First-principles data

| crystal | symmetry | system | method | remark | result |
|---|---|---|---|---|---|
| bulk AlSb (F-43m) in which C substitutes for 6.25% of the Sb (N_C = 1.1×10²¹ cm⁻³) | - | neutral dopants in a periodic supercell, lattice constants fixed at the undoped r2SCAN+rVV10 values, without SOC | LAK on r²SCAN geometries | not checked against measurements | energy difference between the valence band edge and the Fermi level (E_v − E_F) 0.221 eV; height of the conduction-band minimum (CBM) above the Fermi energy 1.773 eV |
| polar Pca2₁ HfO2 containing La on 12.5% of cation sites together with compensating O-site vacancies on 3.12% of O sites | - | epitaxially strained to the (001) plane of the polar phase at 0% biaxial strain, in its own lowest-energy orientation, single Hf28La4O62 SQS | r2SCAN | not checked against measurements | pseudocubic lattice parameter, shortest axis 5.107 Å; median of the three pseudocubic lattice parameters 5.157 Å; pseudocubic long-axis length 5.289 Å |
| 4H-silicon carbide | P63mc | complex of Si on the C site and an interstitial F atom, most stable configuration of each charge state | HSE06 | not checked against measurements | relaxation volume in charge state -1 with the Fermi level at the valence band maximum 23.6 Å3; charge-state -1 relaxation volume, Fermi level pinned to the conduction band edge 23.3 Å3; gradient of formation energy against tensile biaxial strain, (001) plane, charge -1, p-type limit (E_F at VBM) -562 meV/%; strain derivative of the defect formation energy for uniaxial stress along [100] (tensile strain positive), charge state -1, E_F at the VBM, minimum over defect orientations -229 meV/%; max. dE_f/dε over orientations (uniaxial stress ∥ [100], tensile ε > 0, q = -1, E_F = E_VBM) -209 meV/% |
| OH/NH-terminated β-Si3N4(0001) (6.0 OH/nm², 6.0 NH/nm²) | - | etch step (*N)SiF3 + HF(g) + H2O(g) → *NH + H2O(g) + SiF4(g) (HF breaking the last Si-N back bond, with H2O as the proton's relay; once the site has reacted with 2 HF), 1.50 nm² surface cell | rev-vdW-DF2//r²SCAN+rVV10 | not checked against measurements; the adsorbed state has already changed a bond; the reference surface relaxed to a lower form; the surface is metastable, as it has a lower form | ΔE_ads of the co-adsorbed reactant pair (negative if favorable) -1.20 eV |